| Formula | Case | Theory | Remark | Result |
|---|---|---|---|---|
| gas-phase reaction GeH(NMe2)3 → Ge(NMe2)3 + H | - | r2SCAN-D4//PBE0-D3(BJ) | - | bond dissociation enthalpy at 298 K 308.3 kJ/mol |
| gas-phase reaction MoHF5 → MoF5 + H | - | ωB97M(2)//PBE0-D3(BJ) | not checked against measurements | bond dissociation enthalpy at 298 K 117.9 kJ/mol |
| the gas-phase reaction Hf(MeCp)(OtBu)3 → Hf(MeCp)(OtBu)2 + OtBu | - | ωB97M-V//PBE0-D3(BJ) | not checked against measurements | bond dissociation enthalpy at 298 K 482.8 kJ/mol; Gibbs energy of reaction at 298 K and 1 bar 423 kJ/mol; Gibbs energy of reaction at 500 K and 1 bar 379 kJ/mol; Gibbs energy of reaction at 700 K and 1 bar 335 kJ/mol |
| gas-phase reaction Cu(hfac)(vtms) → Cu(vtms) + hfac | hfac: hexafluoroacetylacetonato, vtms: vinyltrimethylsilane | PBE0-D3(BJ) | not checked against measurements | bond dissociation enthalpy at 298 K 487.8 kJ/mol; reaction entropy at 298 K and 1 bar 231 J/(mol K) |
| gas-phase reaction SeCl(NH2) → SeCl + NH2 | - | CCSD(T)//PBE0-D3(BJ) | not checked against measurements | bond dissociation enthalpy at 298 K 253.8 kJ/mol |
| the gas-phase reaction PbI3 → PbI2 + I | - | PBE0-D3(BJ) | - | bond dissociation enthalpy at 298 K 69.9 kJ/mol; reaction entropy at 298 K and 1 bar 121 J/(mol K) |
| the gas-phase reaction SiH2(NH2Me) → SiH2 + MeNH2 | - | ωB97M-V//PBE0-D3(BJ) | not checked against measurements | bond dissociation enthalpy at 298 K 129.0 kJ/mol; Gibbs energy of reaction at 298 K and 1 bar 86 kJ/mol; Gibbs energy of reaction at 500 K and 1 bar 56 kJ/mol; Gibbs energy of reaction at 700 K and 1 bar 28 kJ/mol |
| gas-phase reaction InCl3(NCMe) → InCl3 + MeCN | NCMe: acetonitrile | ωB97M(2)//PBE0-D3(BJ) | this method missed its lab check | bond dissociation enthalpy at 298 K 89.8 kJ/mol |
| the gas-phase reaction Mg(iPr)Cl → MgCl + iPr | - | ωB97M-V//PBE0-D3(BJ) | not checked against measurements | bond dissociation enthalpy at 298 K 220.4 kJ/mol; Gibbs energy of reaction at 298 K and 1 bar 172 kJ/mol; Gibbs energy of reaction at 500 K and 1 bar 139 kJ/mol; Gibbs energy of reaction at 700 K and 1 bar 105 kJ/mol |
| the gas-phase reaction Al(NH2)2(NMe2) → Al(NH2)2 + NMe2 | - | ωB97M-V//PBE0-D3(BJ) | not checked against measurements | bond dissociation enthalpy at 298 K 395.5 kJ/mol; Gibbs energy of reaction at 298 K and 1 bar 342 kJ/mol; Gibbs energy of reaction at 500 K and 1 bar 305 kJ/mol; Gibbs energy of reaction at 700 K and 1 bar 269 kJ/mol |
| gas-phase reaction SF5 → SF4 + F | - | ωB97M-V//PBE0-D3(BJ) | not checked against measurements | bond dissociation enthalpy at 298 K 157.7 kJ/mol; Gibbs energy of reaction at 298 K and 1 bar 115 kJ/mol; Gibbs energy of reaction at 500 K and 1 bar 85 kJ/mol; Gibbs energy of reaction at 700 K and 1 bar 56 kJ/mol |
| the gas-phase reaction GeH2(NMe2)2 → GeH2(NMe2) + NMe2 | - | CCSD(T)//PBE0-D3(BJ) | not checked against measurements | bond dissociation enthalpy at 298 K 302.7 kJ/mol |
| gas-phase reaction SbMe2(vinyl) → SbMe2 + vinyl | - | CCSD(T)//PBE0-D3(BJ) | not checked against measurements | bond dissociation enthalpy at 298 K 282.8 kJ/mol |
| gas-phase reaction GaMe2(NHiPr) → GaMe2 + NHiPr | - | ωB97M(2)//PBE0-D3(BJ) | not checked against measurements | bond dissociation enthalpy at 298 K 373.9 kJ/mol |
| gas-phase reaction WF5 → WF4 + F | - | PBE0-D3(BJ) | - | bond dissociation enthalpy at 298 K 453.0 kJ/mol; reaction entropy at 298 K and 1 bar 116 J/(mol K) |
| gas-phase reaction TeMe(OSiMe3) → TeMe + OSiMe3 | - | r2SCAN-D4//PBE0-D3(BJ) | not checked against measurements; spin-orbit coupling is treated only roughly | bond dissociation enthalpy at 298 K 252.5 kJ/mol |
| the gas-phase reaction Ni(vtms)(CO)3 → Ni(vtms)(CO)2 + CO | vtms: vinyltrimethylsilane | PBE0-D3(BJ) | this method missed its lab check | bond dissociation enthalpy at 298 K 66.3 kJ/mol; reaction entropy at 298 K and 1 bar 151 J/(mol K) |
| gas-phase reaction CoCp(chd) → CoCp + chd | chd: 1,3-cyclohexadiene | r2SCAN-D4//PBE0-D3(BJ) | not checked against measurements | bond dissociation enthalpy at 298 K 311.1 kJ/mol |
| gas-phase reaction Ir(thd)(CO)2 → Ir(CO)2 + thd | thd: 2,2,6,6-tetramethyl-3,5-heptanedionato | ωB97M(2)//PBE0-D3(BJ) | not checked against measurements; spin-orbit coupling is treated only roughly | bond dissociation enthalpy at 298 K 470.4 kJ/mol |
| gas-phase reaction Pt(dmae)2 → Pt(dmae) + dmae | dmae: 2-dimethylaminoethoxo | r2SCAN-D4//PBE0-D3(BJ) | not checked against measurements | bond dissociation enthalpy at 298 K 484.9 kJ/mol |
| the gas-phase reaction ZnCl(OSiMe3) → ZnCl + OSiMe3 | - | ωB97M(2)//PBE0-D3(BJ) | not checked against measurements | bond dissociation enthalpy at 298 K 431.8 kJ/mol |
| the gas-phase reaction Co(CO)2(NO)(PEt3) → Co(CO)2(NO) + PEt3 | - | r2SCAN-D4//PBE0-D3(BJ) | this method missed its lab check; the functionals disagree widely; the program warned about an electronic state | bond dissociation enthalpy at 298 K 221.5 kJ/mol |
| gas-phase reaction GaH2Me → GaH2 + Me | - | PBE0-D3(BJ) | not checked against measurements | bond dissociation enthalpy at 298 K 308.5 kJ/mol; reaction entropy at 298 K and 1 bar 149 J/(mol K) |
| the gas-phase reaction WBr → W + Br | - | ωB97M(2)//PBE0-D3(BJ) | a ground state's spin is unsure | bond dissociation enthalpy at 298 K 357.6 kJ/mol |
| gas-phase reaction AlMe(OH)2 → AlMe(OH) + OH | - | CCSD(T)//PBE0-D3(BJ) | not checked against measurements | bond dissociation enthalpy at 298 K 543.2 kJ/mol |
| gas-phase reaction CoCp(CO)(CNMe) → CoCp(CO) + CNMe | CNMe: methyl isocyanide | ωB97M-V//PBE0-D3(BJ) | this method missed its lab check; unsure, as CCSD(T) disagrees | bond dissociation enthalpy at 298 K 112.3 kJ/mol; Gibbs energy of reaction at 298 K and 1 bar 67 kJ/mol; Gibbs energy of reaction at 500 K and 1 bar 34 kJ/mol; Gibbs energy of reaction at 700 K and 1 bar 1 kJ/mol |
| gas-phase reaction Ge(NMe2)3(OH) → Ge(NMe2)2(OH) + NMe2 | - | CCSD(T)//PBE0-D3(BJ) | not checked against measurements | bond dissociation enthalpy at 298 K 319.9 kJ/mol |
| gas-phase reaction Zr(MeCp)Me3 → Zr(MeCp)Me2 + Me | - | CCSD(T)//PBE0-D3(BJ) | not checked against measurements | bond dissociation enthalpy at 298 K 302.0 kJ/mol |
| gas-phase reaction Co(dmamp)2 → Co(dmamp) + dmamp | dmamp: 1-dimethylamino-2-methyl-2-propoxo | ωB97M(2)//PBE0-D3(BJ) | not checked against measurements; far from the other functionals | bond dissociation enthalpy at 298 K 517.0 kJ/mol |
| gas-phase reaction TiCl3(NH2) → TiCl2(NH2) + Cl | - | PBE0-D3(BJ) | - | bond dissociation enthalpy at 298 K 383.3 kJ/mol; reaction entropy at 298 K and 1 bar 127 J/(mol K) |
| gas-phase reaction RhCp(CO)(PEt3) → RhCp(PEt3) + CO | - | PBE0-D3(BJ) | not checked against measurements; a ground state's spin is unsure | bond dissociation enthalpy at 298 K 261.1 kJ/mol; reaction entropy at 298 K and 1 bar 153 J/(mol K) |
| gas-phase reaction PdMe2(tmeda) → PdMe2 + tmeda | tmeda: tetramethylethylenediamine | ωB97M-V//PBE0-D3(BJ) | not checked against measurements | bond dissociation enthalpy at 298 K 177.0 kJ/mol; Gibbs energy of reaction at 298 K and 1 bar 115 kJ/mol; Gibbs energy of reaction at 500 K and 1 bar 75 kJ/mol; Gibbs energy of reaction at 700 K and 1 bar 36 kJ/mol |